Simulation summary

bare Mo(110) versus 4H-SiC(0001), with one OH on each top Si atom, initial uptake of MoOCl4 with no inhibitor, partial pressure of the precursor: 10 Pa by transition-state theory on optB88-vdW//r²SCAN+rVV10 (no better than guessing on published processes) (remark: r2SCAN+rVV10 missed its lab check on sticking probabilities; first steps on ideal surfaces, not a film's selectivity; this approach missed its lab check on selectivity; uptake on Mo(110) may be too high; uptake on hydroxylated SiC may be too high) → decades of uptake selectivity, Mo(110) over hydroxylated SiC, at 250 °C 10.0, decades of uptake selectivity, Mo(110) over hydroxylated SiC, at 400 °C 9.0, decades of uptake selectivity, Mo(110) over hydroxylated SiC, at 550 °C 8.3